Q: What does DFT-r2SCAN give for CaTa2C3 (P-3m1)?
A: The particle elongation (Gibbs–Wulff construction) is 1.07, the flatness of the crystal's equilibrium form is 1, the fraction of the Wulff shape covered by the predominant {hkl} family is 92 %, the average surface energy of the equilibrium crystal shape is 1.33 J m-2, the formation energy of a 5 nm nanoparticle is -0.274 eV per atom and the particle sphericity from the Wulff construction is 0.82.

Q: What does DFT-r2SCAN give for orthorhombic BaTe2O6 (Cmcm)?
A: The particle elongation (Gibbs–Wulff construction) is 1.23, the flatness of the crystal's equilibrium form is 1.163, the fraction of the Wulff shape covered by the predominant {hkl} family is 39 %, the average surface energy of the equilibrium crystal shape is 0.71 J m-2, the formation energy of a 5 nm nanoparticle is -1.595 eV per atom and the particle sphericity from the Wulff construction is 0.92.

Q: What does DFT-r2SCAN give for Mn3Pd7 (C2/m)?
A: The particle elongation (Gibbs–Wulff construction) is 1.003, the flatness of the crystal's equilibrium form is 1, the fraction of the Wulff shape covered by the predominant {hkl} family is 35 %, the average surface energy of the equilibrium crystal shape is 1.59 J m-2, the formation energy of a 5 nm nanoparticle is -0.221 eV per atom and the particle sphericity from the Wulff construction is 0.93.

Q: What does r²SCAN+rVV10 give for monoclinic La4GaI5 (C2/m)?
A: The particle elongation (Gibbs–Wulff construction) is 1.97, the flatness of the crystal's equilibrium form is 1.21, the fraction of the Wulff shape covered by the predominant {hkl} family is 42 %, the average surface energy of the equilibrium crystal shape is 0.32 J m-2, the formation energy of a 5 nm nanoparticle is -1.318 eV per atom and the particle sphericity from the Wulff construction is 0.80.

Task: estimate the DFT-r2SCAN result for orthorhombic RbBaPO4 (Pnma).
Answer: particle elongation (Gibbs–Wulff construction) 1.081, flatness of the crystal's equilibrium form 1.08, fraction of the Wulff shape covered by the predominant {hkl} family 38 %, average surface energy of the equilibrium crystal shape 0.56 J m-2, formation energy of a 5 nm nanoparticle -2.811 eV per atom and particle sphericity from the Wulff construction 0.93

Q: What does DFT-r2SCAN give for LaRh3B (Pm-3m)?
A: The particle elongation (Gibbs–Wulff construction) is 1, the flatness of the crystal's equilibrium form is 1, the fraction of the Wulff shape covered by the predominant {hkl} family is 48 %, the average surface energy of the equilibrium crystal shape is 1.857 J m-2, the formation energy of a 5 nm nanoparticle is -0.511 eV per atom and the particle sphericity from the Wulff construction is 0.97.

Q: What does DFT-r2SCAN give for LiNb8O10 (I41/amd)?
A: The particle elongation (Gibbs–Wulff construction) is 1, the flatness of the crystal's equilibrium form is 1.406, the fraction of the Wulff shape covered by the predominant {hkl} family is 38 %, the average surface energy of the equilibrium crystal shape is 1.14 J m-2, the formation energy of a 5 nm nanoparticle is -2.179 eV per atom and the particle sphericity from the Wulff construction is 0.89.

Q: What does r²SCAN+rVV10 give for tetragonal BaAc5Se8 (I-4)?
A: The particle elongation (Gibbs–Wulff construction) is 1.01, the flatness of the crystal's equilibrium form is 1, the average surface energy of the equilibrium crystal shape is 0.79 J m-2, the formation energy of a 5 nm nanoparticle is -2.191 eV per atom, the particle sphericity from the Wulff construction is 0.98 and the contribution of {001} to the surface area of the equilibrium crystal shape (ECS) is 4.3 %.

Task: estimate the DFT-r2SCAN result for monoclinic Co3In2O8 (C2/m).
Answer: particle elongation (Gibbs–Wulff construction) 1.02, flatness of the crystal's equilibrium form 1.06, average surface energy of the equilibrium crystal shape 1.313 J m-2 and formation energy of a 5 nm nanoparticle -1.361 eV per atom

Task: estimate the DFT-r2SCAN result for orthorhombic ScHf2Ga3 (Imm2).
Answer: particle elongation (Gibbs–Wulff construction) 1.03, flatness of the crystal's equilibrium form 1.17, average surface energy of the equilibrium crystal shape 1.54 J m-2, formation energy of a 5 nm nanoparticle -0.365 eV per atom and particle sphericity from the Wulff construction 0.89

Q: What does r²SCAN+rVV10 give for tetragonal InSn2Sb (I-42d)?
A: The particle elongation (Gibbs–Wulff construction) is 1, the flatness of the crystal's equilibrium form is 1.03, the fraction of the Wulff shape covered by the predominant {hkl} family is 53 %, the average surface energy of the equilibrium crystal shape is 0.56 J m-2, the formation energy of a 5 nm nanoparticle is 0.169 eV per atom and the particle sphericity from the Wulff construction is 0.95.

Q: What does DFT-r2SCAN give for monoclinic Fe8Al2Si (C2/m)?
A: The particle elongation (Gibbs–Wulff construction) is 1.02, the flatness of the crystal's equilibrium form is 1.05, the fraction of the Wulff shape covered by the predominant {hkl} family is 22 %, the average surface energy of the equilibrium crystal shape is 2.162 J m-2, the formation energy of a 5 nm nanoparticle is 0.034 eV per atom and the particle sphericity from the Wulff construction is 0.96.

Task: estimate the DFT-r2SCAN result for hexagonal BaAl2O4 (P6322) (remark: with most of the surface rearranged).
Answer: particle elongation (Gibbs–Wulff construction) 1, flatness of the crystal's equilibrium form 1.01, fraction of the Wulff shape covered by the predominant {hkl} family 27 %, average surface energy of the equilibrium crystal shape 1.40 J m-2, formation energy of a 5 nm nanoparticle -3.158 eV per atom and particle sphericity from the Wulff construction 0.95

Task: estimate the r²SCAN+rVV10 result for BaCaPrBiO6 (P-1).
Answer: particle elongation (Gibbs–Wulff construction) 1.09, flatness of the crystal's equilibrium form 1.05, fraction of the Wulff shape covered by the predominant {hkl} family 14 %, average surface energy of the equilibrium crystal shape 1.13 J m-2, formation energy of a 5 nm nanoparticle -2.448 eV per atom and particle sphericity from the Wulff construction 0.93

Q: What does r²SCAN+rVV10 give for tetragonal Rb2HgO2 (I4/mmm)?
A: The particle elongation (Gibbs–Wulff construction) is 1.16, the flatness of the crystal's equilibrium form is 1, the fraction of the Wulff shape covered by the predominant {hkl} family is 59 %, the average surface energy of the equilibrium crystal shape is 0.30 J m-2, the formation energy of a 5 nm nanoparticle is -1.124 eV per atom and the particle sphericity from the Wulff construction is 0.83.

Task: estimate the DFT-r2SCAN result for cubic Ti3AlN (Pm-3m).
Answer: particle elongation (Gibbs–Wulff construction) 1, flatness of the crystal's equilibrium form 1, fraction of the Wulff shape covered by the predominant {hkl} family 69 %, average surface energy of the equilibrium crystal shape 1.951 J m-2, formation energy of a 5 nm nanoparticle -0.809 eV per atom and particle sphericity from the Wulff construction 0.91